Calculated properties

With r2SCAN molecular dynamics, we obtain for one impact of a neutral 25 eV He atom on bare W(100) (incident along the normal, on a line that passes 1.19 Å from W at the top and 1.11 Å from W 1.5 Å below the top, slab at 0 K, depths below the host's highest atom, negative above it) (remark: one trajectory, not a mean) a net potential-energy increase ΔEp after 12.4 fs of 11.45 eV, a net potential-energy increase ΔEp after 13.8 fs of 20.14 eV, a net potential-energy increase ΔEp after 20.1 fs of 6.57 eV, a net potential-energy increase ΔEp after 26.4 fs of 1.68 eV, a net potential-energy increase ΔEp after 30.4 fs of 0.83 eV and a net potential-energy increase ΔEp after 36.2 fs of 0.65 eV.
With r2SCAN molecular dynamics, we obtain for one impact of a neutral 50 eV Ar atom on Cl-passivated 2×1 Si(100) surface with each dimer atom capped by a single Cl (incident along the normal, on a line that passes 0.51 Å from Cl 1.9 Å above the top and 0.27 Å from Si at the top, slab at 0 K, depths below the host's highest atom, negative above it) (remark: one trajectory, not a mean) a net potential-energy increase ΔEp after 37.6 fs of 4.80 eV, a net potential-energy increase ΔEp after 62.5 fs of 13.12 eV, a net potential-energy increase ΔEp after 142.2 fs of 33.52 eV, a net potential-energy increase ΔEp after 208.2 fs of 29.04 eV, a net potential-energy increase ΔEp after 250.2 fs of 24.92 eV and a net potential-energy increase ΔEp after 292 fs of 22.10 eV.
Calculations on the recoil ejection of F from the surface of fluorinated monoclinic HfO2(001), with 7.6 bridging F per nm² (single recoil event of 8.735 eV, outermost F knocked outward at 0° to the surface normal, 2 F-Hf bonds to the substrate, 1.06 nm² supercell at 0 K) with r2SCAN molecular dynamics (remark: the fragment may still share charge with the slab where its flight was stopped) yield a net potential-energy increase ΔEp after 55.83 fs of 6.32 eV.
With r2SCAN molecular dynamics, we obtain for one impact of a neutral 5 eV Ar atom on (0001) facet of a graphite crystal (projectile launched 60° from the normal, aimed to miss one top-layer carbon atom by 1.74 Å and another by 1.03 Å, 0 K substrate, depths taken from the highest host atom, negative above it) (remark: the total energy wasn't well conserved; one trajectory, not a mean) a net potential-energy increase ΔEp after 1.3 fs of -0.03 eV, a net potential-energy increase ΔEp after 15.6 fs of -0.01 eV, a net potential-energy increase ΔEp after 28.6 fs of 0.11 eV, a net potential-energy increase ΔEp after 41.6 fs of 0.47 eV, a net potential-energy increase ΔEp after 57.2 fs of 0.94 eV and a net potential-energy increase ΔEp after 72.8 fs of 1.03 eV.
With r2SCAN molecular dynamics, we obtain for one impact of a neutral 6.8 eV Xe atom on clean Pt(111) (projectile launched 45° from the normal, aimed to miss one top-layer platinum atom by 0.89 Å and another by 1.11 Å, 0 K substrate, depths taken from the highest host atom, negative above it) (remark: one trajectory, not a mean) a net potential-energy increase ΔEp after 357.9 fs of 1.24 eV.
Calculations on the recoil ejection of Si(CH3)2 from the surface of amorphous SiO2 with 4.1 Si-CH3 per nm² (single trajectory, recoil energy 15.83 eV, whole Si(CH3)2 group kicked along the outward surface normal, 2 Si–O bonds to the surface, group's Si atom 2.64 Å below the topmost atom, 1.45 nm² cell, 0 K) with r2SCAN molecular dynamics (remark: a learned potential made the glass) yield a net potential-energy increase ΔEp after 72.18 fs of 8.78 eV, a net potential-energy increase ΔEp after 89.35 fs of 9.22 eV, a net potential-energy increase ΔEp after 116.35 fs of 10.09 eV, a net potential-energy increase ΔEp after 150.71 fs of 10.62 eV, a net potential-energy increase ΔEp after 189.79 fs of 9.89 eV and a net potential-energy increase ΔEp after 233.27 fs of 10.61 eV.